Computed values

compound & symmetry & case & theory & remark & result & experiment \\
\hline
Pt & Fm-3m & - & DFT-PBE & - & density of electronic states g(E) within roughly 0.2 eV on either side of the Fermi level 1.893 states/eV per atom; mean Fermi velocity ⟨vF⟩ 4.003 10⁵ m/s; GH 54.59 GPa; VRH Young's modulus 152.5 GPa; elastic stiffness constant C44 64.85 GPa & shear modulus = 63 GPa, Young's modulus = 165 GPa (298 K), C44 = 76 GPa (fcc) \\
monoclinic SnSi4C2Ge3 & Cm & +1% uniaxial deformation along [001] & GFN1-xTB (tight binding) & - & density of electronic states g(E) within roughly 0.2 eV on either side of the Fermi level 0.161 states/eV per atom; energy relative to the unstrained structure 0.989 meV per atom; uniaxial stress (tension positive) 1.768 GPa & - \\
orthorhombic CdZrNi2In & Cmmm & -0.5% uniaxial deformation along [001] & DFT-r2SCAN & - & density of electronic states g(E) within roughly 0.2 eV on either side of the Fermi level 0.547 states/eV per atom & - \\
MnFeCo3Ni3 & P-4m2 & at 12 GPa & vdW-DF & - & density of electronic states g(E) within roughly 0.2 eV on either side of the Fermi level 1.113 states/eV per atom; spin polarization near EF 11.70 %; maximum local spin moment 2.532 μB & - \\
hexagonal WZrS4 & P-6m2 & - & LDA (VWN) & doubtful & density of electronic states g(E) within roughly 0.2 eV on either side of the Fermi level 0.177 states/eV per atom & - \\
monoclinic CoGeTe2 & C2/m & - & RPBE & - & density of electronic states g(E) within roughly 0.2 eV on either side of the Fermi level 0.895 states/eV per atom; mean Fermi velocity ⟨vF⟩ 4.446 10⁵ m/s & - \\
LaYFe2O6 & P4/mmm & - & optB88-vdW & - & density of electronic states g(E) within roughly 0.2 eV on either side of the Fermi level 0.547 states/eV per atom; spin polarization near EF -70.75 %; maximum local spin moment 2.409 μB & - \\
hexagonal titanium monosulfide & P6_3/mmc & +1% strain along [0001], no Poisson relaxation & MS2 & - & density of electronic states g(E) within roughly 0.2 eV on either side of the Fermi level 0.534 states/eV per atom; mean Fermi velocity ⟨vF⟩ 2.716 10⁵ m/s & - \\